First-principles data

DFT-PBE predicts that a CdSnS₃(11-20) slab (R-3, rhombohedral) (13.2-Å-thick slab) has a mean nearest-neighbour (NN) spacing of 2.503 Å, a separation of the film's two opposite outermost atomic planes of 12.91 Å and a smallest interatomic separation of 2.409 Å. AM05 gives the (110) surface of L10 FeNi (P4/mmm) (8.7 Å film) a calculated electronic band gap of 0.00 eV. HSE06@PBE gives a neutral Bi-on-Sb antisite in a sheet of BiSbTe3 (20-atom cell) an IP of 5.46 eV. DFT-r2SCAN gives a w-InN(11-20) slab (10.6-Å-thick slab) an IP of 5.47 eV. PBE+D3(BJ) gives InGa₂Al₃P₆ (Cm, monoclinic) (remark: doubtful: it includes the strain energy of another functional's geometry) a formation energy of -0.45 eV atom⁻¹. PBE+D3(BJ) predicts that Re substituting for W in 2H-WSSe (P63mc) (1 in 8) has an a-axis lattice constant of 3.203 Å, a unit cell dimension c of 12.41 Å, a mean dopant-site bond length (CN = 6) of 2.468 Å and a ΔV/V (per-atom volumes) of -1.000 %. DFT-HSE06 predicts that ZrSSe (P3m1, trigonal) has a calculated lowest direct bandgap of 2.003 eV. DFT-PBEsol gives a neutral Sn vacancy (site 1 of 2) in CsRbPb2Sn2O7 (P3) (26-atom cell) a net magnetic moment of the simulation cell (spin only) of 4 Bohr magnetons and a max. atomic spin moment m_s of 0.893 Bohr magnetons. MACE-MPA-0 (machine-learned potential) predicts that Ag2ReTcO8 (I-4) has a volume per atom of 15.3 Å3/atom. PBE+D3(BJ) predicts that W₃MoSe₄TeS₃ (Pm, monoclinic) has a formation energy of -0.67 eV atom⁻¹. DFT-PBEsol predicts that a WSiGe(010) slab (Pmmn, orthorhombic) (4.0-Å-thick slab) has a work function of 4.55 eV. DFT-PBEsol predicts that a substitutional phosphorus impurity at the sulfur site (PS) (next to 1 Cd and 3 Zn) in Cd₃Zn₂S₃Se₂ (Cm, monoclinic) (1 out of 9) has a substitution energy of 2.18 eV. DFT (LDA) predicts that a 2D form of GeSb₂Te₄ (R3m, rhombohedral) (number of layers: 1) has a calculated electronic band gap of 0.42 eV. DFT (LDA) gives a neutral B-on-Ga antisite (site 1 of 2) in Ga2BP3 (Cc) (36-atom cell, from the pure elements) an energy of formation of 0.96 eV. DFT-PBEsol gives K₄ZnAsP (R3m, rhombohedral) a bulk elastic modulus of 19 GPa. DFT-PBE predicts that Na₂O (Fm-3m, cubic) has a Γ-point frequency of the computational cell's topmost phonon branch of 343.6 cm⁻¹.